LC-ωPBE-D3(BJ)/SMD//B3LYP-D4 run on aqueous cleavage of the Si-O bond of Si(OH)2-O in the ring Si(OH)2O(SiH2O) (a cluster model of strained SiO2) by two HF, 3 further explicit waters, etchant at 1 mol/L, its parts already together, associative path (remark: this method missed its lab check; in ωB97M-V/SMD it lies below a neighboring minimum, so is no barrier from that side) finished: ΔG(TS2, Si–O cleavage + 3 H transfers) vs. separated reactants at 25 °C = -11.1 kJ mol⁻¹
r²SCAN-D4/SMD//B3LYP-D4 run on B–N bond cleavage in B(NH2)2–NHB(NH2)2 (cluster model of BN) by aqueous HF, 3 further explicit waters, etchant at 1 mol/L, associative path (remark: this method missed its lab check; in ωB97M-V/SMD it lies below a neighboring minimum, so is no barrier from that side) finished: TS2 free energy referenced to the free reactants (H-transfer step, T = 25 °C) = 11.3 kJ mol⁻¹, G_rel of the 3rd TS (H transfer, T = 25 °C, zero at separated reactants) = 9.4 kJ mol⁻¹